Calculated properties

Q: What does r2SCAN shifted to the HSE06 gap give for Rb$_{2}$AgLuF$_{6}$ (Fm$\bar{3}$m, No. 225)?
A: The long-wavelength refractive index is 1.49, the ε$_{∞}$ is 2.22, the refractive index at a wavelength of 589 nm is 1.50, the V-number is 78, the photon energy at which the direct absorption coefficient reaches 1 μm⁻¹ is 5.66 eV and the computed absorption threshold measured from the band-gap energy is 0.93 eV.